First-principles data

According to HSE06 on r2SCAN geometries, a Ga atom (neighbours O at 1.82, 1.85 and 1.86 Å; nearest metal Zn at 3.05 Å; 3.14 Å from the defect) with the most spin in its sphere at an O vacancy (charge +1; the missing O was bonded to 2 In and 1 Ga; nearest metals In at 2.4 Å, In at 2.5 Å, Ga at 3.1 Å, Ga at 3.1 Å and In at 3.5 Å) in low-density a-InGaZnO<sub>4</sub> model with ρ = 5.24 g·cm⁻³ (remark: a learned potential made the glass; this form is never the stable one in HSE06) has a s-projected atomic spin population (PAW sphere) of 0.105 electrons, a p-electron spin moment of the atom within its PAW sphere of 0.107 electrons and a d spin density integrated over the atom's PAW sphere of 0.012 electrons.